PBEsol run on SrHOF (space group P63mc), +3% shear strain between [1-100] and [11-20] (remark: doubtful) finished: hole conductivity effective mass (directional harmonic mean) = 6.188 m_0
r2SCAN run on ordered BeS0.5Se0.5 (space group I-42d) finished: hole conductivity effective mass (directional harmonic mean) = 0.570 m_0
r²SCAN+rVV10 run on C14H14I6Sn (space group Cc), at 3 GPa finished: hole conductivity effective mass (directional harmonic mean) = 0.913 m_0
PBEsol run on ZnGaAlS4 (space group I-4), -2.4% biaxial strain in the (001) plane (remark: doubtful) finished: hole conductivity effective mass (directional harmonic mean) = 0.501 m_0
TASK run on C12H12S4 (space group P2_1/c), at 4 GPa finished: hole conductivity effective mass (directional harmonic mean) = 0.627 m_0
PBEsol run on NaCuCdS2 (space group P3m1), at 6 GPa (remark: doubtful) finished: hole conductivity effective mass (directional harmonic mean) = 0.289 m_0
r2SCAN run on Rb3NbSe3Te (space group Cmc2_1), Cm order with 40% unlike pairs finished: hole conductivity effective mass (directional harmonic mean) = 1.300 m_0, configurational energy (R3m ordering taken as zero) = 0.150 meV/atom
HSE06 run on rh-indium oxide, +1.5% shear strain between [0001] and [1-100] (remark: doubtful) finished: hole conductivity effective mass (directional harmonic mean) = 1.498 m_0
PBEsol run on Mg5ZnSSe5 (space group R3) finished: hole conductivity effective mass (directional harmonic mean) = 0.560 m_0, isotropic shear modulus μ (Hill approximation) = 16.38 GPa, Hill Young's modulus EH = 44.44 GPa, elastic modulus C11 = 76.21 GPa, elastic modulus C12 = 44.18 GPa
PBEsol run on In3Ga5P5As3 (space group Pmm2) finished: hole conductivity effective mass (directional harmonic mean) = 0.130 m_0, median optical transition energy = 3.919 eV
PBEsol run on Rb2LiAuH6 (space group I4/mmm), -0.5% uniaxial strain along [100] (remark: doubtful) finished: hole conductivity effective mass (directional harmonic mean) = 0.765 m_0
PBEsol run on RbBr (rubidium bromide) (space group R3m) finished: hole conductivity effective mass (directional harmonic mean) = 1.403 m_0
optB88-vdW run on PdSe2Br6 (space group P-1) (remark: doubtful) finished: hole conductivity effective mass (directional harmonic mean) = 0.849 m_0
GLLB-SC run on PbH3Cl (space group Cmc2_1), at 1 GPa (remark: doubtful) finished: hole conductivity effective mass (directional harmonic mean) = 1.531 m_0
LDA run on AgBC4N4 (space group P-43m), +1.6% uniaxial strain along [001], other dimensions held (remark: doubtful) finished: hole conductivity effective mass (directional harmonic mean) = 5.834 m_0
r²SCAN+D3(BJ) run on Sc2S3 (scandium(III) sulfide) (space group Fddd), at 1 GPa finished: hole conductivity effective mass (directional harmonic mean) = 0.457 m_0
PBEsol run on CsMg4PAs2 (space group P4/mmm) finished: hole conductivity effective mass (directional harmonic mean) = 1.040 m_0, isotropic shear modulus μ (Hill approximation) = 20.72 GPa, Hill Young's modulus EH = 50.40 GPa, elastic modulus C11 = 83.04 GPa, elastic modulus C12 = 15.41 GPa
SG4 run on Pb4CdSe2Te3 (space group R3m) finished: hole conductivity effective mass (directional harmonic mean) = 0.568 m_0
LDA run on ScZn3AlO6 (space group R3m), at 1.5 GPa finished: hole conductivity effective mass (directional harmonic mean) = 1.100 m_0
r2SCAN run on ordered Sr0.25Ca0.75S (space group Cmmm) finished: hole conductivity effective mass (directional harmonic mean) = 0.533 m_0
LDA run on MgGeIn2O5 (space group P3m1) (remark: doubtful) finished: hole conductivity effective mass (directional harmonic mean) = 2.214 m_0
TPSS run on SrO6Br2 (space group C2/c), on the lattice of BaO6Br2 finished: hole conductivity effective mass (directional harmonic mean) = 4.153 m_0
r²SCAN-L run on PbH3Br (space group Cmc2_1), at 7.5 GPa finished: hole conductivity effective mass (directional harmonic mean) = 0.712 m_0
r2SCAN run on NaAuSe (space group Cmcm) finished: hole conductivity effective mass (directional harmonic mean) = 0.707 m_0